crystal; space group; method; energy by which the lowest direct gap exceeds the band gap with the DD-r2SCANH functional [eV]
orthorhombic Ba2In2O5; -; DD-r2SCANH with spin-orbit coupling; 0.00
Ca2CdSe3; Cc; DD-r2SCANH with spin-orbit coupling; 0.02
CaSi2O5; P-1; DD-r2SCANH; 0.25
Sr2PoO; P4/nmm; DD-r2SCANH with spin-orbit coupling; 0.02